First-principles data

| Formula | Symmetry | System | Functional | Result |
|---|---|---|---|---|
| B2 iron monosilicide | - | (111) plane strained biaxially by +1.5% | DFT (LDA) | strain energy 5.320 meV atom⁻¹; direction-averaged in-plane stress σ_ip (positive for tension) 6.309 GPa |
| O5 Pb1 Sr4 | I4/mmm, tetragonal | - | TPSSh | calculated min. direct gap 1.383 eV |